{"formula": "Rh-site Mo at the [1-10] symmetric tilt Σ3 (111) grain boundary in CsCl-type RhAl", "case": "0.61 nm² per solute atom", "xc": "DFT (r2SCAN)", "remark": "not checked against measurements", "solute segregation energy to the energetically preferred site from a substitutional site in bulk RhAl (negative if bound) [eV]": -0.62}